CaSnSeO6 (space group P312) by DFT (PBEsol) => total (electronic + ionic) dielectric constant 10.8
CdZn3W4O16 (space group P2) by DFT (PBEsol) => total (electronic + ionic) dielectric constant 18.9
rhombohedral ZnCd$_2$MgTe$_4$ (space group R3m, rhombohedral) by r2SCAN meta-GGA => total (electronic + ionic) dielectric constant 9.9
In3GaS2Se4 (space group Cm) by DFT (PBEsol) => total (electronic + ionic) dielectric constant 8.6
YSF (space group P63mc) by r2SCAN meta-GGA => total (electronic + ionic) dielectric constant 11.3
monoclinic GaNa$_4$I$_5$ (space group C2/m, monoclinic) by DFT (PBEsol) => total (electronic + ionic) dielectric constant 10.3
monoclinic GaNa$_3$P$_2$O$_8$ (space group C2/m, monoclinic) by DFT (PBEsol) => total (electronic + ionic) dielectric constant 11.8
cubic LiCsSeO$_4$ (space group F-43m, cubic) by DFT (PBEsol) => total (electronic + ionic) dielectric constant 7.8
rhombohedral MgBa$_4$Se$_5$ (space group R-3m, rhombohedral) by r2SCAN meta-GGA => total (electronic + ionic) dielectric constant 18.3
monoclinic PdK$_2$O$_3$ (space group C2/m, monoclinic) by DFT (PBEsol) (remark: doubtful) => total (electronic + ionic) dielectric constant 20.0
orthorhombic Al$_2$GaIn$_2$N$_5$ (space group Imm2, orthorhombic) by DFT (PBEsol) (remark: doubtful) => total (electronic + ionic) dielectric constant 11.0
rhombohedral La$_4$Ba$_3$O$_9$ (space group R3, rhombohedral) by DFT (PBEsol) => total (electronic + ionic) dielectric constant 30.3
trigonal AlGa$_4$YN$_6$ (space group P3m1, trigonal) by r2SCAN meta-GGA => total (electronic + ionic) dielectric constant 11.1
orthorhombic Ga$_3$YN$_4$ (space group Pmm2, orthorhombic) by r2SCAN meta-GGA => total (electronic + ionic) dielectric constant 11.7
orthorhombic ordered Mg$_{0.5}$Hg$_{0.5}$S (space group Pmn2$_1$, orthorhombic) by DFT (PBEsol) (remark: doubtful) => total (electronic + ionic) dielectric constant 11.9
InAl4As4Sb (space group I-4m2) by r2SCAN meta-GGA => total (electronic + ionic) dielectric constant 11.4